We ran transition-state theory on ωB97M-V//r²SCAN+rVV10 on the etch step (*O)2(*S)SiF + HF(g) → (*O)(*S)SiF2 + *OH (HF breaking the Si-O back bond; S in place of one of the site's O neighbours) on α-cristobalite SiO2(101) with 4.9 single silanols per nm² (1.63 nm² cell) (remark: r2SCAN+rVV10 missed its lab check on barriers) and found that its base-10 logarithm of the forward rate per unoccupied site in s⁻¹, from the gas at 1 Torr, 25 °C is -14.7, its base-10 logarithm of the forward rate per unoccupied site in s⁻¹, from the gas at 1 Torr, 250 °C is -7.4, its base-10 logarithm of the forward rate per unoccupied site in s⁻¹, from the gas at 1 Torr, 600 °C is -3.4, its log10(k/s⁻¹) from the adsorbed state at 25 °C is -14.5, its log10(k/s⁻¹) from the adsorbed state at 250 °C is -2.9 and its log10(k/s⁻¹) from the adsorbed state at 600 °C is 3.3.